NbRu in P-6m2 / MACE-MPA-0 (machine-learned potential) (remark: without LO-TO splitting) / highest phonon wavenumber at q = 0 (without LO–TO splitting) 95 cm^-1
HgSe₂Zn in R3m, rhombohedral / hybrid DFT (HSE06) / computed E_g (direct) 0.661 eV
cubic O₃SrTi, at 16 GPa / DFT (PBE) / computed bandgap 1.95 eV; vs lab value: O3SrTi (Pm-3m) at ambient pressure: band gap = 3.2 eV (bulk)
AgCr₂Ga₃O₈ in Pmna, orthorhombic / PBE+U / formation energy from the elements -1.80 eV atom⁻¹
Nb₂SSe in P6̄m2, hexagonal / SCAN / computed bandgap 0.00 eV
MoNTi in I4̄m2, tetragonal, +2% uniaxial strain along [001], other dimensions held / DFT (PBEsol) / computed bandgap 0.00 eV
AuBiSe₂ in P3m1, trigonal / BLYP (remark: doubtful: it relaxed to a cell whose proportions differ from the given one's by over 8%) / DOS within ~0.2 eV of E_F 0.279 states/eV per atom / average band velocity magnitude at E_F 2.079 10⁵ m/s
Ge₂O₆TiZr in I4mm, tetragonal / DFT-LDA / average volume per atom 12.7 Å3/atom
Co₃Ni₂Pd₂ in R3m, rhombohedral, +1.6% biaxial strain in the (0001) plane / PET-OMat-S (machine-learned potential) / total energy per atom referenced to zero strain 7.130 meV per atom / mean in-plane stress σ_∥ (positive = tensile) 5.590 GPa
AgCuIn₂Se₄ in Aem2, orthorhombic / DFT (PBEsol) / configurational energy (I4̄ ordering taken as zero) 29.95 meV per atom
Li₂O₆PSb in R3̄, rhombohedral / vdW-DF-C09 / formation energy from the elements -1.87 eV atom⁻¹
GeInSbSe₄ in I4̄m2, tetragonal / DFT (PBEsol) / average volume per atom 24.7 Å3/atom